r²SCAN + SOC predicts that NaLuTe2 [P-3m1] has a valence-band spin splitting of 0.00 meV, a valence-band linear Rashba/Dresselhaus spin-splitting coefficient of 0.00 eV Å, a conduction-band spin splitting of 0.00 meV and a conduction-band spin-splitting coefficient α of 0.00 eV Å.
r²SCAN + SOC predicts that C13H12Cl2O6Zn [P-1] has a valence-band spin splitting of 0.00 meV, a valence-band linear Rashba/Dresselhaus spin-splitting coefficient of 0.00 eV Å, a conduction-band spin splitting of 0.00 meV and a conduction-band spin-splitting coefficient α of 0.00 eV Å.
r²SCAN + SOC gives LiNbO5Si [C2/c] a valence-band spin splitting of 0.00 meV, a valence-band linear Rashba/Dresselhaus spin-splitting coefficient of 0.00 eV Å, a conduction-band spin splitting of 0.00 meV and a conduction-band spin-splitting coefficient α of 0.00 eV Å.
r²SCAN + SOC predicts that C6H3O2NCl2 [P-1] has a valence-band spin splitting of 0.00 meV, a valence-band linear Rashba/Dresselhaus spin-splitting coefficient of 0.00 eV Å, a conduction-band spin splitting of 0.00 meV and a conduction-band spin-splitting coefficient α of 0.00 eV Å.
r²SCAN + SOC predicts that C16H16NOP [P2_1] has a valence-band spin splitting of 0.00 meV and a conduction-band spin splitting of 0.00 meV.
r²SCAN + SOC gives As2F14H2Pb [P-1] a valence-band spin splitting of 0.00 meV, a valence-band linear Rashba/Dresselhaus spin-splitting coefficient of 0.00 eV Å, a conduction-band spin splitting of 0.00 meV and a conduction-band spin-splitting coefficient α of 0.00 eV Å.
r²SCAN + SOC gives C10H12FNO3 [P2_1] a valence-band spin splitting of 0.00 meV and a conduction-band spin splitting of 0.00 meV.
r²SCAN + SOC predicts that Ba3O20Si4TeZn6 [C2/m] has a valence-band spin splitting of 0.00 meV, a valence-band linear Rashba/Dresselhaus spin-splitting coefficient of 0.00 eV Å, a conduction-band spin splitting of 0.00 meV and a conduction-band spin-splitting coefficient α of 0.00 eV Å.
r²SCAN + SOC gives As3Ca2Zn2 [C2/m] a valence-band spin splitting of 0.00 meV, a valence-band linear Rashba/Dresselhaus spin-splitting coefficient of 0.00 eV Å, a conduction-band spin splitting of 0.00 meV and a conduction-band spin-splitting coefficient α of 0.00 eV Å.
r²SCAN + SOC gives BaF6K4 [R-3c] a valence-band spin splitting of 0.00 meV, a valence-band linear Rashba/Dresselhaus spin-splitting coefficient of 0.00 eV Å, a conduction-band spin splitting of 0.00 meV and a conduction-band spin-splitting coefficient α of 0.00 eV Å.
r²SCAN + SOC gives I3K5O2Rb2 [I4/mmm] a valence-band spin splitting of 0.00 meV, a valence-band linear Rashba/Dresselhaus spin-splitting coefficient of 0.00 eV Å, a conduction-band spin splitting of 0.00 meV and a conduction-band spin-splitting coefficient α of 0.00 eV Å.
r²SCAN + SOC predicts that Ba2Br6Mg [P2_1/c] has a valence-band spin splitting of 0.00 meV, a valence-band linear Rashba/Dresselhaus spin-splitting coefficient of 0.00 eV Å, a conduction-band spin splitting of 0.00 meV and a conduction-band spin-splitting coefficient α of 0.00 eV Å.
r²SCAN + SOC predicts that KAsO3 [P-1] has a valence-band spin splitting of 0.00 meV, a valence-band linear Rashba/Dresselhaus spin-splitting coefficient of 0.00 eV Å, a conduction-band spin splitting of 0.00 meV and a conduction-band spin-splitting coefficient α of 0.00 eV Å.
r²SCAN + SOC gives N2PtSe2 [C2/m] a valence-band spin splitting of 0.00 meV, a valence-band linear Rashba/Dresselhaus spin-splitting coefficient of 0.00 eV Å, a conduction-band spin splitting of 0.00 meV and a conduction-band spin-splitting coefficient α of 0.00 eV Å.
r²SCAN + SOC predicts that AcBrPt [P-3m1] has a valence-band spin splitting of 0.00 meV, a valence-band linear Rashba/Dresselhaus spin-splitting coefficient of 0.00 eV Å, a conduction-band spin splitting of 0.00 meV and a conduction-band spin-splitting coefficient α of 0.00 eV Å.
r²SCAN + SOC gives CdS [P6_3mc] a valence-band spin splitting of 0.00 meV and a conduction-band spin splitting of 0.00 meV.
r²SCAN + SOC predicts that LaPS4 [P2_1/c] has a valence-band spin splitting of 0.00 meV, a valence-band linear Rashba/Dresselhaus spin-splitting coefficient of 0.00 eV Å, a conduction-band spin splitting of 0.00 meV and a conduction-band spin-splitting coefficient α of 0.00 eV Å.
r²SCAN + SOC gives SrAg2PdF6 [P21/c] a valence-band spin splitting of 0.00 meV, a valence-band linear Rashba/Dresselhaus spin-splitting coefficient of 0.00 eV Å, a conduction-band spin splitting of 0.00 meV and a conduction-band spin-splitting coefficient α of 0.00 eV Å.
r²SCAN + SOC predicts that Ba2CdS2F2 [P-4m2] has a valence-band spin splitting of 0.00 meV, a valence-band linear Rashba/Dresselhaus spin-splitting coefficient of 0.05 eV Å and a conduction-band spin splitting of 0.00 meV.
r²SCAN + SOC gives C11H12BrClN2O2 [P-1] a valence-band spin splitting of 0.00 meV, a valence-band linear Rashba/Dresselhaus spin-splitting coefficient of 0.00 eV Å, a conduction-band spin splitting of 0.00 meV and a conduction-band spin-splitting coefficient α of 0.00 eV Å.
r²SCAN + SOC gives SrTaO2N [Pmn21] a valence-band spin splitting of 1 meV, a conduction-band spin splitting of 29 meV and a conduction-band spin-splitting coefficient α of 0.44 eV Å.
r²SCAN + SOC predicts that B3H12KZn [R3] has a valence-band spin splitting of 3 meV and a conduction-band spin splitting of 0.00 meV.
r²SCAN + SOC predicts that F6PbRa [R-3] has a valence-band spin splitting of 0.00 meV, a valence-band linear Rashba/Dresselhaus spin-splitting coefficient of 0.00 eV Å, a conduction-band spin splitting of 0.00 meV and a conduction-band spin-splitting coefficient α of 0.00 eV Å.
r²SCAN + SOC gives H7Mg2Rb3 [I4/mmm] a valence-band spin splitting of 0.00 meV, a valence-band linear Rashba/Dresselhaus spin-splitting coefficient of 0.00 eV Å, a conduction-band spin splitting of 0.00 meV and a conduction-band spin-splitting coefficient α of 0.00 eV Å.